Calculated properties

Na3AsS4 (sodium thioarsenate) (space group Pmn2_1) / r2SCAN / mean atomic volume: 27 A^3/atom